DFT results

r2SCAN ΔSCF on r2SCAN+rVV10 geometries predicts that a Si atom (bonded to N and 3 C) of intact adsorbed SiMe3(NMe2) on clean MgO(100) slab (coverage 0.71 per nm²) (remark: not checked against measurements) has a binding-energy shift ΔEB of the Si 2p3/2 level from that of Si bound to N and 3 C in gaseous (CH3)3SiN(CH3)2 of -0.11 eV, an initial-state part of the Si 2p3/2 shift (relative to Si bonded to N and 3 C in gaseous SiMe3(NMe2)) of 0.76 eV and a final-state (screening) part of the Si 2p3/2 shift (relative to Si bonded to N and 3 C in gaseous SiMe3(NMe2)) of -0.87 eV.

PBEsol on rescaled r2SCAN geometries predicts that cleavage along the (100) plane of tetragonal barium titanate (P4mm) (tetragonal perovskite structure, cut between atomic planes 1.99 Å apart, with Ti and O outermost on one side and Ba and O on the other) (remark: not checked against measurements; in r2SCAN the structure is unstable, or nearly so, even before it's strained) has an ideal cleavage strength (rigid separation, estimated at the opening where the r2SCAN stress peaks) of 17.9 GPa.

HSE06 gives an As-for-O substitution (As_O) in alpha-beryllium oxide (charge -1) an As–Be distance to the 3 nearest Be neighbors of 1.94 Å, a harmonic arsenic–beryllium stretch constant for the 3 closest beryllium atoms of 16.4 eV/Å², an As–Be distance (4th nearest Be atom) of 1.97 Å and an As–Be stretching force constant for the 4th nearest Be atom of 13.7 eV/Å².

HSE06 predicts that the Li-Li pair (Li_Ga–Li_Ga) in monoclinic gallium oxide (in its lowest form at each charge) (remark: the pair may not be bound; the supercell may bias an open shell's anisotropy; its two charges lie on unlike sites or axes; not checked against measurements) has a thermodynamic transition level ε(-1/-3) relative to the valence band maximum at a hydrostatic volumetric strain of -1.5% of 2.175 eV, a thermodynamic transition level ε(-1/-3) relative to the valence band maximum at a hydrostatic volumetric strain of +1.5% of 2.187 eV, a (-1/-3) charge transition level above the VBM at -2% biaxial strain in the (001) plane of 2.041 eV, a (-1/-3) charge transition level above the VBM at +2% biaxial strain in the (001) plane of 2.200 eV, a (-1/-3) charge transition level above the VBM at -1% strain under uniaxial stress along [100] of 2.119 eV and a (-1/-3) charge transition level above the VBM at +1% strain under uniaxial stress along [100] of 2.240 eV.

HSE06 on r2SCAN+rVV10 geometries gives polar orthorhombic Hf0.5Zr0.5O2 (No. 29) with 6.25% of the anions replaced by N and 3.12% of the O sites vacant to balance charge (stress-free, one quasi-random Hf16Zr16O58N4 cell, lowest unconstrained path found for polarization reversal in 32 formula units) a computed band gap (at the transition state) of 4.17 eV.

LAK on r2SCAN geometries predicts that an In atom (neighbours O at 2.08, 2.13, 2.25 and 2.35 Å; nearest metal Zn at 3.19 Å; 2.1 Å from the defect) with the most spin in its sphere at an O vacancy (charge +1; the missing O was bonded to 3 In; nearest metals In at 2.1 Å, In at 2.2 Å, In at 2.6 Å, In at 3.3 Å and Zn at 3.5 Å) in amorphous mixed oxide of indium, gallium and zinc in the atomic proportions 2:1:2 (remark: a learned potential made the glass; this form is never the stable one in HSE06) has a l = 0 component of the spin population in the atom's PAW augmentation sphere of 0.108 electrons, a p-projected spin density integrated over the atomic PAW sphere of 0.087 electrons and an on-site d spin population (PAW sphere) of 0.004 electrons.

transition-state theory on r2SCAN+rVV10 predicts that the reaction [C6H13S]* + Ru(tmm)(CO)3 → [C6H13S]Ru(tmm)(CO)2* + CO (Ru(tmm)(CO)3 = tricarbonyl(trimethylenemethane)ruthenium) at a full inhibitor layer of hexanethiol (bound by HexSH → C6H13S* + ½ H2; 5.6 per nm²), less one molecule per cell, on TiN (100), bare (1.78 nm² cell, gas at 10 Pa) (remark: not checked against measurements; a higher saddle may lie on the way; an unconfirmed saddle; other bonds change too; with estimated vibrations) has a log10 of the back-reaction rate constant in s⁻¹ at 250 °C of 5.7 and a lg of the reactive collision probability at the surface at 250 °C of -29.7.

LDA on r2SCAN+rVV10 geometries predicts that a vacuum-separated Hf0.5Zr0.5O2 (001) slab containing 6 cation planes and constructed from the non-centrosymmetric orthorhombic structure (space group Pca2_1) (polar axis c, Hf and Zr in alternate planes, with 2 HCl taken up on each face per 26 Å² cell, faces named by its polarization as cut) (remark: not checked against measurements; the film left that phase as it relaxed, and what it became depends on the search; rough, as the bare film leaves this phase) has a ΔE per adsorbed HCl with respect to the clean film (negative when adsorption is favored) of -1.959 eV.

r2SCAN + transition-state theory with a kT/h prefactor predicts that oxygen vacancy near the a-HfO2/a-InGaZnO4 interface (2.4 Å into the amorphous InGaZnO4 from interface 1, total charge +2, reaction: H in the O vacancy + H on a nearby anion → the vacancy + H2) (remark: one path at one site in one model; not checked against measurements) has a log10 of the ZPE-corrected forward rate constant in s⁻¹ at 125 °C of 3.0, a log10 of the ZPE-corrected forward rate constant in s⁻¹ at 400 °C of 7.3, a log10 k_−1 (k_−1 in s⁻¹, reverse step, ZPE-corrected) at 125 °C of 4.9 and a log10 k_−1 (k_−1 in s⁻¹, reverse step, ZPE-corrected) at 400 °C of 8.4.

PBE0-D3(BJ)//ωB97X-D3(BJ) predicts that the electron-attachment-induced fragmentation of vapor-phase CFClBr2 into CClBr2⁻ and neutral F (remark: not checked against measurements) has a thermochemical threshold at 0 K of 2.23 eV.

r2SCAN+rVV10 predicts that a free-standing (010) film of 6 cation layers cut from polar orthorhombic (Pmn21) HfO2 (indexed on a 3.4 × 5.1 × 3.8 Å cell, bare) (remark: this method missed its lab check) has a surface relaxation of the metal-layer spacing d_1,2 compared with the bulk crystal (first layer outermost, mean of both surfaces) of 1.1 %, a surface relaxation of the metal-layer spacing d_2,3 compared with the bulk crystal (first layer outermost, mean of both surfaces) of 0.3 % and a surface relaxation of the metal-layer spacing d_3,4 compared with the bulk crystal (first layer outermost, mean of both surfaces) of 0.4 %.

harmonic transition-state theory on RPBE//rev-vdW-DF2 gives the reaction SiBr2Cl2* → SiBr2Cl* + Cl* on Si-terminated NbSi2(10-12) (remark: a lower path, on which other bonds change too, may exist; the reactant is unbound in this method, so this means little) a log10 of the rate constant of the forward reaction in s⁻¹ at 200 °C of 5.3, a log10 of the rate constant of the forward reaction in s⁻¹ at 300 °C of 6.5 and a log10 of the rate constant of the forward reaction in s⁻¹ at 400 °C of 7.4.